Computed values

We ran PBEsol+DMFT on the (100) surface of Co8Pt3 in C2/m (3.9 Å film) and found that its largest lasting moment of a d shell in the paramagnet is 1.815 μB and its largest instantaneous moment of a d shell is 1.975 μB.